Calculations on CaCd$_3$O$_2$S$_2$ (No. 25) with HSE (remark: doubtful: the cell and its end members may not have kept one structure) yield an energy of mixing from Ca2OS and Cd2OS in the Pmmn structure of -39.88 meV/atom.